Calculated properties

With HSE06 on r2SCAN geometries, we obtain for a Zn atom (bonded to 4 O; 2.57 Å from the defect) at interstitial H (charge -1; as a hydroxyl; nearest metals Zn at 2.5 Å, Zn at 2.6 Å, Zn at 2.7 Å, Zn at 2.8 Å and Zn at 2.9 Å) in amorphous Ga-Zn oxide (Ga:Zn = 1:5) (remark: such values missed their lab check; a learned potential made the glass; metals trap two of the electrons, and in HSE06 such forms are almost never as stable as charge +1; includes a lasting rearrangement of the glass; the sign means little, as η is near 1) an electric quadrupole interaction constant C_Q(⁶⁷Zn) of -15.1 MHz.
Calculations on Ge on the Al site neighboring S on the N site (Ge(Al)–S(N)) in AlN (charge 0, atom: Ge with 3 N at 2.00 Å, 2 Al at 2.47 to 2.48 Å and 1 S at 2.49 Å, part of the defect) with r2SCAN ΔSCF (remark: such values missed their lab check) yield a Ge 2p core-level binding energy shift relative to substitutional Ge on the Al site in charge state +1 of -2.19 eV, an initial-state Ge 2p binding-energy shift with respect to the Ge_Al defect with charge +1 of -1.85 eV and a final-state screening term in ΔEB(Ge 2p) relative to Ge_Al(q = +1) of -0.34 eV.